DFT results

Task: estimate the RPBE//r2SCAN+rVV10 result for the reaction HfH* + 3 F* → HfHF3(g) at the added Hf atom (originally bonded to 6 F) on HfF₄(100) surface with one added formula unit of HfF₄ (A = 1.52 nm² per surface cell) (remark: not checked against measurements).
Answer: energy required for desorption of the etch product -0.48 eV

Task: estimate the rev-vdW-DF2//r2SCAN+rVV10 result for the reaction Y(CH3)* + 2 F* → Y vacancy + YF2(CH3)(g) at a top Y atom (originally bonded to 8 F) on (010) YF₃ (A = 1.66 nm² per surface cell) (remark: not checked against measurements).
Answer: energy required for desorption of the etch product 5.40 eV

Task: estimate the HSE06-D3(BJ)//r2SCAN+rVV10 result for the reaction Al(NMe3)* + 3 F* → AlF3(NMe3)(g) at the added Al atom (originally bonded to 5 F) on α-AlF₃(011̄2) decorated with a single added AlF₃ unit (A = 1.92 nm² per surface cell) (remark: not checked against measurements; a state may be metastable).
Answer: energy required for desorption of the etch product 2.40 eV

Q: What does r2SCAN+rVV10 give for the reaction Hf(Me2amd)3* + F* → Hf vacancy + HfF(Me2amd)3(g) (Me2amd = N,N'-dimethylacetamidinate) at a top Hf atom (originally bonded to already come out onto the surface, 6.3 Å from its site, and has 6 F) on fluorinated monoclinic HfO2(-111), with 18.3 F per nm² (in a rebuilt form of the surface, 1.31 nm² cell) (remark: not checked against measurements; the surface has many rebuilt forms, and lower ones may exist; the surface is metastable, as it has a lower form)?
A: The energy required for desorption of the etch product is 4.35 eV.

Task: estimate the rev-vdW-DF2//r2SCAN+rVV10 result for the reaction Sn(HCOO)* + 3 F* → Sn vacancy + SnF3(HCOO)(g) at a top Sn atom (originally bonded to 6 F) on SnF4(001) (1.65 nm² cell) (remark: not checked against measurements).
Answer: energy required for desorption of the etch product 3.15 eV

Task: estimate the ωB97M-V//r2SCAN+rVV10 result for the reaction Ni* + 2 Cl* → NiCl2(g) at the added Ni atom (originally bonded to 4 Cl) on NiCl2(10-14) with one added NiCl2 unit (1.44 nm² cell) (remark: not checked against measurements).
Answer: energy required for desorption of the etch product 1.48 eV

Task: estimate the rev-vdW-DF2//r2SCAN+rVV10 result for the reaction Al(NMe2)3* → Al vacancy + Al(NMe2)3(g) at a top Al atom (originally bonded to 3 O and 3 F) on fluorinated α-Al₂O₃(0001), θ(F) = 15.3 nm⁻² (A = 1.37 nm² per surface cell) (remark: not checked against measurements; the last uptake includes an O atom's return to its site).
Answer: energy required for desorption of the etch product 0.82 eV

Q: What does RPBE//r2SCAN+rVV10 give for the reaction YCl3(TMEDA)* + 3 H* (on O) → Y vacancy holding 3 H + YCl3(TMEDA)(g) (TMEDA = tetramethylethylenediamine) at a top Y atom (originally bonded to 5 O) on Y₂O₃ (bixbyite), (111) surface, no adsorbates (A = 1.94 nm² per surface cell) (remark: not checked against measurements; a state may be metastable)?
A: The energy required for desorption of the etch product is 2.27 eV.

Q: What does RPBE//r2SCAN+rVV10 give for the reaction Cu(acac)2* → Cu vacancy + Cu(acac)2(g) at a top Cu atom (originally bonded to 4 Cl) on (001) CuCl₂ (A = 1.67 nm² per surface cell) (remark: not checked against measurements; a lower magnetic state may exist; a state is an ion pair, not a neutral adsorbed molecule; a state may be metastable; an electron also moves, which the equation doesn't show; its electronic state is in doubt)?
A: The energy required for desorption of the etch product is -0.03 eV.

Q: What does ωB97M-V//r2SCAN+rVV10 give for the reaction Ca(acac)* + F* → Ca vacancy + CaF(acac)(g) at a top Ca atom (originally bonded to 7 F) on (111) CaF₂ (A = 1.52 nm² per surface cell) (remark: not checked against measurements)?
A: The energy required for desorption of the etch product is 5.52 eV.

Task: estimate the HSE06-D3(BJ)//r2SCAN+rVV10 result for the reaction Hf(OCH3)3* + F* → Hf vacancy + HfF(OCH3)3(g) at a top Hf atom (originally bonded to 6 F) on (100) HfF₄ (A = 1.52 nm² per surface cell) (remark: not checked against measurements; a state may be metastable).
Answer: energy required for desorption of the etch product 3.83 eV

Task: estimate the rev-vdW-DF2//r2SCAN+rVV10 result for the reaction Zn(acac)* + F* → Zn vacancy + ZnF(acac)(g) at a top Zn atom (originally bonded to 5 F) on (110) ZnF₂ (A = 1.65 nm² per surface cell) (remark: not checked against measurements).
Answer: energy required for desorption of the etch product 2.96 eV

Q: What does rev-vdW-DF2//r2SCAN+rVV10 give for the reaction Mg(hfac)* + F* → Mg vacancy + MgF(hfac)(g) at a top Mg atom (originally bonded to 5 F) on (110) MgF₂ (A = 1.58 nm² per surface cell) (remark: not checked against measurements)?
A: The energy required for desorption of the etch product is 5.05 eV.

Q: What does ωB97M-V//r2SCAN+rVV10 give for the reaction Zr(PMe3)2* + 4 F* → Zr vacancy + ZrF4(PMe3)2(g) at a top Zr atom (originally bonded to 6 F) on β-ZrF4(-111) (1.80 nm² cell) (remark: not checked against measurements; a state may be metastable)?
A: The energy required for desorption of the etch product is 2.99 eV.

Q: What does rev-vdW-DF2//r2SCAN+rVV10 give for the reaction In(HCOO)2* + F* → In vacancy + InF(HCOO)2(g) at a top In atom (originally bonded to 3 O and 3 F) on fluorine-terminated bixbyite-type In₂O₃(111) with a F surface density of 3.4 nm⁻² (A = 1.78 nm² per surface cell) (remark: not checked against measurements; a state may be metastable)?
A: The energy required for desorption of the etch product is 4.40 eV.

Task: estimate the ωB97M-V//r2SCAN+rVV10 result for the reaction ZrCl3* + F* → Zr vacancy + ZrFCl3(g) at a top Zr atom (originally bonded to already come out onto the surface, 6.4 Å from its site, and has 6 F) on F-terminated m-ZrO₂(1̄11) (18.0 F nm⁻²) (rebuilt surface structure, A_cell = 1.33 nm²) (remark: not checked against measurements; the surface has many rebuilt forms, and lower ones may exist; the surface is metastable, as it has a lower form).
Answer: energy required for desorption of the etch product 2.43 eV

Task: estimate the RPBE//r2SCAN+rVV10 result for the reaction InBr* + 2 F* → In vacancy + InF2Br(g) at a top In atom (originally bonded to 6 F) on InF3(01-12) (1.17 nm² cell) (remark: not checked against measurements).
Answer: energy required for desorption of the etch product 2.88 eV

Task: estimate the r2SCAN+rVV10 result for the reaction Ga(CH3)* + 2 F* → Ga vacancy + GaF2(CH3)(g) at a top Ga atom (originally bonded to 5 F) on amorphous GaF₃ (A = 1.39 nm² per surface cell) (remark: not checked against measurements; one site of one small amorphous model).
Answer: energy required for desorption of the etch product 3.23 eV

Task: estimate the RPBE//r2SCAN+rVV10 result for the reaction Mn(hfac)2* → Mn vacancy + Mn(hfac)2(g) at a top Mn atom (originally bonded to 5 Cl) on (101̄4) MnCl₂ (A = 1.58 nm² per surface cell) (remark: not checked against measurements).
Answer: energy required for desorption of the etch product -0.65 eV

Task: estimate the rev-vdW-DF2//r2SCAN+rVV10 result for the reaction GaBr* + 2 F* → Ga vacancy + GaF2Br(g) at a top Ga atom (originally bonded to 3 F and 2 O) on fluorinated β-phase Ga₂O₃(010) with 11.6 F per square nanometre (A = 1.37 nm² per surface cell) (remark: not checked against measurements; the surface is metastable, as it has a lower form).
Answer: energy required for desorption of the etch product 4.02 eV

Task: estimate the rev-vdW-DF2//r2SCAN+rVV10 result for the reaction Zn(acac)2* + 2 H* (on O) → Zn vacancy holding 2 H + Zn(acac)2(g) at a top Zn atom (originally bonded to 3 O) on bare wurtzite ZnO(10-10) (1.34 nm² cell) (remark: not checked against measurements; a state may be metastable; crowded by its periodic images).
Answer: energy required for desorption of the etch product 2.60 eV

Q: What does HSE06-D3(BJ)//r2SCAN+rVV10 give for the reaction Cu* + I* → Cu vacancy + CuI(g) at a top Cu atom (originally bonded to 3 I) on (110) CuI (A = 1.52 nm² per surface cell) (remark: not checked against measurements; includes a rearrangement of the surface; the vacancy's form may be peculiar to r2SCAN+rVV10)?
A: The energy required for desorption of the etch product is 4.42 eV.